Calculated properties

At the GFN1-xTB (tight binding) level, AlB$_3$N$_3$As (R3m, #160) shows a lowest optical-branch frequency at the BZ center (negative for an imaginary mode) of 95.43 cm-1. According to HSE, RbAgPbF$_6$ (rubidium silver lead fluoride) (P312, #149) has a computed E$_g$^dir of 3.399 eV, a G$_{VRH}$ of 7.12 GPa, a Young's modulus E in the Hill approximation of 18.98 GPa, a C$_{11}$ of 37.71 GPa, a C$_{12}$ of 24.96 GPa and a C$_{13}$ of 12.62 GPa. At the r²SCAN level, LaLu$_3$S$_4$F$_4$ (Imm2, #44) shows a reciprocal of the direction-averaged inverse hole effective mass of 0.564 m_0, an ω$_{max}$(Γ) of the simulation cell of 421.0 cm-1 and an energy of mixing ΔE$_{mix}$ (reference states: LaSF and LuSF, both in space group P63/mmc) of 22.81 meV/atom. According to mBJ, Ag2Cu4AsPS8 (Pm) has a conduction-band effective mass of 0.44 m_0.